DFT results

Calculations on HfSi2O6 (#15) with r²SCAN yield a net magnetization of 0.00 μB per atom. With r²SCAN, we obtain for Sr2PF (#59) a net magnetization of 0.00 μB per atom.